Simulation summary

At the r²SCAN level, Li3SbSe4 [I4/mmm] shows a density of 4.627 g/cm³, a mean distance to the nearest neighbour of 2.687 Å, a lattice constant a of 5.495 Å, a lattice constant c of 10.90 Å and a mean distance from the Se site to its first shell of neighbours of 2.732 Å.
At the PBEsol level, cubic Ni7Rh [Fm-3m] (under biaxial strain of -2.4% in the (001) plane) shows a density of 10.01 g/cm³, a mean distance to the nearest neighbour of 2.428 Å, a shortest distance from Rh to its first shell of neighbours of 2.428 Å, a longest distance from Rh to its first shell of neighbours of 2.493 Å and a strain normal to the (001) plane of 2.754 %.
According to HSE06, orthorhombic Cl4InNa2Tl [Imma] has a density of 3.743 g/cm³, a mean distance to the nearest neighbour of 2.969 Å, a lattice constant a of 8.581 Å, a lattice constant b of 8.620 Å, a lattice constant c of 12.16 Å and a mean distance from the Cl site to its 6 nearest neighbours of 3.048 Å.
According to r²SCAN, MoZn5 [P-62m] has a density of 8.238 g/cm³, a mean distance to the nearest neighbour of 2.591 Å, a lattice constant a of 4.920 Å, a lattice constant c of 4.066 Å and a mean distance from the Zn site to its 12 nearest neighbours of 2.720 Å.
According to PBEsol, tetragonal HfSiSm [I4/mmm] has a density of 8.697 g/cm³, a mean distance to the nearest neighbour of 2.897 Å, a lattice constant a of 4.139 Å, a lattice constant c of 15.91 Å and a mean distance from the Hf site to its 8 nearest neighbours of 2.866 Å.
According to PBEsol, PuS [P63/mmc] (started as NiAs type) has a density of 10.64 g/cm³, a mean distance to the nearest neighbour of 2.785 Å, a lattice constant a of 3.853 Å, a lattice constant c of 6.706 Å and a shortest distance from Pu to another atom of 2.785 Å. As measured, PuS (Fm-3m) has a density of 10.6 g/cm³ (100% theoretical density).
At the r²SCAN level, HfMoSiC3 [P3m1] shows a density of 7.208 g/cm³, a mean distance to the nearest neighbour of 1.984 Å, a lattice constant a of 3.367 Å, a lattice constant c of 15.88 Å and a mean distance from the Hf site to its 4 nearest neighbours of 2.127 Å.
At the r²SCAN level, tetragonal CuSr5 [P4/mmm] shows a density of 3.082 g/cm³, a mean distance to the nearest neighbour of 3.670 Å, a lattice constant a of 3.995 Å, a lattice constant c of 16.93 Å and a mean distance from the Cu site to its 8 nearest neighbours of 3.345 Å.
According to HSE06, monoclinic AlNaO4Si [C2] has a density of 2.498 g/cm³, a mean distance to the nearest neighbour of 1.747 Å, a lattice constant a of 7.061 Å, a lattice constant b of 22.66 Å, a lattice constant c of 5.001 Å and a β of the conventional cell of 134.9 °. In experiments on AlNaO4Si (nepheline, hexagonal, P63), the density is 2.623 g/cm³ (298 K).
According to PBEsol, tetragonal CoFeHf2 [P4/mmm] has a density of 13.13 g/cm³, a mean distance to the nearest neighbour of 2.684 Å, a lattice constant a of 3.106 Å and a mean distance from the Hf site to its 8 nearest neighbours of 2.686 Å.
At the r²SCAN level, tetragonal BNi4Pb [P4/mmm] shows a density of 9.767 g/cm³, a mean distance to the nearest neighbour of 2.186 Å, a lattice constant a of 3.428 Å, a lattice constant c of 6.550 Å and a mean distance from the Pb site to its 8 nearest neighbours of 2.705 Å.
At the HSE06 level, orthorhombic Cd3Se4Sn2Te [Imm2] shows a density of 5.043 g/cm³, a mean distance to the nearest neighbour of 2.759 Å, a lattice constant a of 4.399 Å, a lattice constant b of 4.524 Å, a lattice constant c of 33.69 Å and a mean distance from the Sn site to its 4 nearest neighbours of 2.944 Å.